Computed values

Experiment gives HfSi (Pnma) a formation enthalpy of -142 kJ/mol, or -0.737 eV/atom (298 K). Calculations on HfSi (Cmcm) with HSE06 hybrid DFT (remark: doubtful: it includes the strain energy of another functional's geometry) yield an E_form of -0.87 eV/atom.
Calculations on Pt2IrGe (Fmmm) with DFT-LDA yield an E_form of -0.23 eV/atom.
With r2SCAN+D3(BJ)-ATM, we obtain for Ca4PBiBrCl (P2/m) an E_form of -1.72 eV/atom.
With SevenNet-0+D3(BJ) (machine-learned potential), we obtain for ordered GaTa0.5Nb0.5O4 (P2) an E_form of -2.42 eV/atom.
Calculations on CaAg4Sb2 (R-3m) with DFT-LDA (remark: doubtful: it includes the strain energy of another functional's geometry) yield an E_form of -0.26 eV/atom.
With r2SCAN+rVV10, we obtain for NiTaO4 (I-4m2) (remark: doubtful: a missing or small moment may come from starting with too little spin, or none) an E_form of -2.13 eV/atom.
With HSE06 hybrid DFT, we obtain for ZnAu2Al (P4/mmm) an E_form of -0.29 eV/atom.
With HSE06 hybrid DFT, we obtain for BaGe2Si2 (P-3m1) (remark: doubtful: it includes the strain energy of another functional's geometry) an E_form of -0.13 eV/atom.
With AM05, we obtain for Zr3NiN (Cmcm) an E_form of -1.09 eV/atom.
As measured, MgSe (phase not stated) has a formation enthalpy of -272.9 kJ/mol. Calculations on zinc-blende MgSe (F-43m) with RPA@r2SCAN yield an E_form of -1.52 eV/atom.
With HSE06 hybrid DFT, we obtain for CaNiS2 (Cmcm) an E_form of -1.33 eV/atom.
With HSE06 hybrid DFT, we obtain for Ca8AgPd3 (P422) an E_form of -0.47 eV/atom.
With PET-MAD-S 1.6 (machine-learned potential), we obtain for Cs2CuCl (Cmcm) an E_form of -0.92 eV/atom.
Calculations on V2W (I4/mmm) with HSE06 hybrid DFT yield an E_form of -0.05 eV/atom.
Calculations on CsTlI2 (R3m) with DFT-LDA yield an E_form of -1.30 eV/atom.
With DFT (PBEsol), we obtain for Y4In2O9 (Cm) an E_form of -2.90 eV/atom.
Calculations on ZrTa3Cr8 (P-4m2) with r2SCAN meta-GGA yield an E_form of 0.09 eV/atom.
Calculations on Mo3ZrSe8 (P-3m1) with DFT (PBEsol) (remark: doubtful: it includes the strain energy of another functional's geometry) yield an E_form of -0.60 eV/atom.
Calculations on ordered HgS0.75Te0.125Se0.125 (Pm) with DFT-LDA (remark: doubtful: it includes the strain energy of another functional's geometry) yield an E_form of -0.20 eV/atom.
With MS0, we obtain for TaMn4Pt (F-43m) an E_form of -0.04 eV/atom.
With DFT (PBEsol), we obtain for Ta2PdRu5Si4 (I4/mmm) an E_form of -0.57 eV/atom.
Calculations on ordered HgTe0.5Se0.5 (Pmn21) with rVV10 yield an E_form of -0.06 eV/atom.
Calculations on LiSbS (P21/m) with DFT-LDA yield an E_form of -0.79 eV/atom.
Calculations on ordered In0.6Ga0.2Al0.2P (Imm2) with r2SCAN meta-GGA yield an E_form of -0.46 eV/atom.